Simulation summary

At the DFT-r2SCAN level, BaRhIrO₆ (P312) (at 300 K) shows a lattice thermal conductivity (k_L) of 4.3 W m⁻¹ K⁻¹, a lattice thermal conductivity κ_pure of isotopically pure material of 4.3 W m⁻¹ K⁻¹, a lattice contribution to the thermal conductivity with 100 nm grains of 3.5 W m⁻¹ K⁻¹, a lattice thermal diffusivity of 2.0 mm²/s, a heat capacity at constant volume (C_v) of 2.14 MJ/(m³ K) and a heat-capacity-weighted anharmonic phonon linewidth as a percentage of frequency of 1.7.
According to DFT-r2SCAN, CaGeO3 perovskite (Pnma) (at 300 K) has a lattice thermal conductivity (k_L) of 8.8 W m⁻¹ K⁻¹, a lattice thermal conductivity κ_pure of isotopically pure material of 8.9 W m⁻¹ K⁻¹, a lattice contribution to the thermal conductivity with 100 nm grains of 6.2 W m⁻¹ K⁻¹, a lattice thermal diffusivity of 2.9 mm²/s, a heat capacity at constant volume (C_v) of 3.05 MJ/(m³ K) and a heat-capacity-weighted anharmonic phonon linewidth as a percentage of frequency of 2.1.